Compound & System & Functional & Remark & Result \\
\hline
amorphous SiO2 with 1.4 free OH per nm² & one impact of a neutral 35 eV Ar atom, incident along the normal, on a line that passes 0.34 Å from O 0.6 Å below the top and 1.46 Å from Si 1.2 Å below the top, slab at 0 K, depths below the host's highest atom, negative above it & r2SCAN molecular dynamics & one trajectory, not a mean; a learned potential made the glass & distance from the projectile to its nearest atom (at 1 fs) 3.33 Å; distance from the projectile to its nearest atom (at 6 fs) 2.68 Å; distance from the projectile to its nearest atom (at 11 fs) 2.06 Å; distance from the projectile to its nearest atom (at 16.5 fs) 1.59 Å; distance from the projectile to its nearest atom (at 17.8 fs) 1.55 Å; distance from the projectile to its nearest atom (at 25.4 fs) 2.00 Å \\
Si(111), with one H on each top Si atom, after 7.8 exchanges per nm² of H for F & one impact of a neutral 25 eV Ar atom, incident along the normal, aimed at a point 0.1 Å from the highest Si atom, on a line that passes 0.10 Å from F 1.6 Å above the top and 0.10 Å from Si at the top, slab at 0 K, depths below the host's highest atom, negative above it & r2SCAN molecular dynamics & one trajectory, not a mean & distance from the projectile to its nearest atom (at 1.2 fs) 3.22 Å; distance from the projectile to its nearest atom (at 7.1 fs) 2.57 Å; distance from the projectile to its nearest atom (at 13 fs) 1.95 Å; distance from the projectile to its nearest atom (at 20.5 fs) 1.51 Å; distance from the projectile to its nearest atom (at 21.9 fs) 1.52 Å; distance from the projectile to its nearest atom (at 51.2 fs) 3.24 Å \\
Si0.5Ge0.5(100)-(2×1):Cl surface with one Cl bonded to each dimer atom & one impact of a neutral 35 eV Ar atom, incident along the surface normal, aim point 0.1 Å from the topmost Si, trajectory 0.64 Å from Cl (1.9 Å above the top) and 0.10 Å from a top Si, T = 0 K, depth measured down from the topmost host atom (negative above) & r2SCAN molecular dynamics & one trajectory, not a mean & distance from the projectile to its nearest atom (at 1 fs) 3.68 Å; distance from the projectile to its nearest atom (at 6 fs) 3.04 Å; distance from the projectile to its nearest atom (at 11 fs) 2.42 Å; distance from the projectile to its nearest atom (at 16.2 fs) 1.84 Å; distance from the projectile to its nearest atom (at 22.6 fs) 1.56 Å; distance from the projectile to its nearest atom (at 24.4 fs) 1.61 Å \\
WSe2 monolayer & one impact of a neutral 25 eV Ar atom, impact along the surface normal, target point offset 0.1 Å from the center of the largest top-layer opening, initial lateral distances 1.81 and 1.94 Å to top Se atoms, substrate temperature 0 K, depths referenced to the highest host atom, positive inward & r2SCAN molecular dynamics & one trajectory, not a mean & distance from the projectile to its nearest atom (at 38.2 fs) 2.09 Å; distance from the projectile to its nearest atom (at 81.4 fs) 2.48 Å; distance from the projectile to its nearest atom (at 114.5 fs) 2.61 Å; distance from the projectile to its nearest atom (at 135.7 fs) 2.66 Å; distance from the projectile to its nearest atom (at 165.3 fs) 3.36 Å; distance from the projectile to its nearest atom (at 178.7 fs) 3.92 Å \\
pristine MgO(100) & one impact of a neutral 25 eV Ar atom, normal impact, line of incidence missing the top O by 1.09 Å and the top Mg by 1.11 Å, substrate at 0 K, z measured downward from the highest host atom, z < 0 above & r2SCAN molecular dynamics & one trajectory, not a mean & distance from the projectile to its nearest atom (at 38.1 fs) 2.05 Å; distance from the projectile to its nearest atom (at 79 fs) 2.41 Å; distance from the projectile to its nearest atom (at 129.9 fs) 2.24 Å; distance from the projectile to its nearest atom (at 154.5 fs) 2.84 Å; distance from the projectile to its nearest atom (at 165.7 fs) 3.33 Å; distance from the projectile to its nearest atom (at 188.1 fs) 4.41 Å \\
bare TiN(100) & one impact of a neutral 25 eV H atom, incident along the normal, on a line that passes 1.08 Å from N at the top and 1.12 Å from Ti 0.2 Å below the top, slab at 0 K, depths below the host's highest atom, negative above it & r2SCAN molecular dynamics & one trajectory, not a mean; leaves out the loss to the electrons, which may be larger & distance from the projectile to its nearest atom (at 5.7 fs) 1.36 Å; distance from the projectile to its nearest atom (at 6.8 fs) 0.91 Å; distance from the projectile to its nearest atom (at 19.5 fs) 1.03 Å; distance from the projectile to its nearest atom (at 25.6 fs) 0.54 Å; distance from the projectile to its nearest atom (at 33.3 fs) 0.93 Å; distance from the projectile to its nearest atom (at 49.1 fs) 1.10 Å \\
unsupported monolayer graphene & one impact of a neutral 25 eV F atom, incident along the normal, aimed at a point 0.1 Å from the highest C atom, on a line that passes 0.10 Å from C at the top and 1.36 Å from C at the top, slab at 0 K, depths below the host's highest atom, negative above it & r2SCAN molecular dynamics & one trajectory, not a mean & distance from the projectile to its nearest atom (at 0.6 fs) 2.96 Å; distance from the projectile to its nearest atom (at 4.4 fs) 2.33 Å; distance from the projectile to its nearest atom (at 8.2 fs) 1.69 Å; distance from the projectile to its nearest atom (at 12.7 fs) 1.00 Å; distance from the projectile to its nearest atom (at 13.9 fs) 0.94 Å; distance from the projectile to its nearest atom (at 34.8 fs) 2.47 Å \\
monolayer of MoS2 & one impact of a neutral 25 eV Cl atom, incident along the normal, on a line that passes 1.44 Å from S at the top and 1.89 Å from S at the top, slab at 0 K, depths below the host's highest atom, negative above it & r2SCAN molecular dynamics & one trajectory, not a mean & distance from the projectile to its nearest atom (at 29.9 fs) 1.69 Å; distance from the projectile to its nearest atom (at 39.3 fs) 2.05 Å; distance from the projectile to its nearest atom (at 182.4 fs) 2.35 Å; distance from the projectile to its nearest atom (at 322 fs) 2.38 Å; distance from the projectile to its nearest atom (at 489.9 fs) 3.20 Å; distance from the projectile to its nearest atom (at 700.2 fs) 1.96 Å \\